DFT results

HSE06 on r2SCAN geometries run on a-InGaZnO₄, O atom (bonded to 3 Ga; 3.96 Å from the defect) at an O vacancy (charge 0; the missing O was bonded to 1 In and 2 Zn; nearest metals Zn at 1.9 Å, In at 1.9 Å, Zn at 2.3 Å, Ga at 2.8 Å and Ga at 3.0 Å) (remark: such values missed their lab check; a learned potential made the glass) finished: NQCC C_Q for ¹⁷O = 5.52 MHz